DFT (r2SCAN) gives Ce5Ru3Al2 (I2_13) a ρ_calc of 7.77 g/cc, a formation energy ΔEcp relative to the most competing phases of 37 meV/atom and an atomization energy per atom of 5.08 eV per atom.
r²SCAN+rVV10 gives NaNbS2 (P63/mmc) a ρ_calc of 4.23 g/cc, a formation energy ΔEcp relative to the most competing phases of -79 meV/atom and an atomization energy per atom of 4.96 eV per atom.
In experiments on NdAl3(BO3)4 (R32), the density is 4.15 g/cm³ (huntite, from lattice constants). DFT (r2SCAN) predicts that neodymium aluminium borate (NdAl3(BO3)4) (R32) has a ρ_calc of 4.16 g/cc and a formation energy ΔEcp relative to the most competing phases of -13 meV/atom.
DFT (PBEsol) predicts that ScRu2Al2 (I4/mmm) has a ρ_calc of 6.80 g/cc and a N(EF) of 0.49 per eV per atom.
DFT (r2SCAN) gives Ga4Ge3O12 (C2/m) a ρ_calc of 5.89 g/cc, a formation energy ΔEcp relative to the most competing phases of 11 meV/atom and an atomization energy per atom of 4.95 eV per atom.
rev-vdW-DF2 predicts that Ge2BrCl7 (Pm) has a ρ_calc of 2.59 g/cc and a formation energy ΔEcp relative to the most competing phases of 19 meV/atom.
DFT (r2SCAN) gives Li3Be2Si2 (R-3m) a ρ_calc of 1.68 g/cc, an atomization energy per atom of 3.20 eV per atom and a N(EF) of 0.202 per eV per atom.
DFT (r2SCAN) predicts that Li2CeN2 (P-3m1) has a ρ_calc of 5.02 g/cc, a formation energy ΔEcp relative to the most competing phases of -145 meV/atom and an atomization energy per atom of 4.46 eV per atom.
DFT (r2SCAN) predicts that BaZnO2 (Cmcm) has a ρ_calc of 5.27 g/cc, a formation energy ΔEcp relative to the most competing phases of 193 meV/atom and an atomization energy per atom of 4.37 eV per atom.
r²SCAN+rVV10 gives Cs2ZnGeCl6 (R3m) a ρ_calc of 3.84 g/cc and an atomization energy per atom of 3.22 eV per atom.
Experimentally, ZrBr3 (P63/mcm) has a density of 4.52 g/cm³ (hexagonal). r²SCAN+rVV10 gives zirconium(III) bromide (ZrBr3) (P6_3/mcm) a ρ_calc of 4.49 g/cc and a formation energy ΔEcp relative to the most competing phases of -30 meV/atom.
r²SCAN+rVV10 gives BiAsO3 (Cc) a ρ_calc of 6.89 g/cc, a formation energy ΔEcp relative to the most competing phases of 47 meV/atom and an atomization energy per atom of 4.18 eV per atom.
DFT (r2SCAN) predicts that CsPb(CO3)F (P-6m2) has a ρ_calc of 5.50 g/cc, a formation energy ΔEcp relative to the most competing phases of -22 meV/atom and an atomization energy per atom of 4.86 eV per atom.
r²SCAN+rVV10 gives RaPtHgIn2 (I4mm) a ρ_calc of 10.48 g/cc, a formation energy ΔEcp relative to the most competing phases of 43 meV/atom, an atomization energy per atom of 3.34 eV per atom and a N(EF) of 0.64 per eV per atom.
DFT (PBEsol) gives Zr3Ti3PtBi2 (P-62m) a ρ_calc of 9.40 g/cc and a N(EF) of 0.88 per eV per atom.
DFT (r2SCAN) gives FeRhIr4 (C2/m) a ρ_calc of 18.57 g/cc, a formation energy ΔEcp relative to the most competing phases of 31 meV/atom, an atomization energy per atom of 6.49 eV per atom and a N(EF) of 0.87 per eV per atom.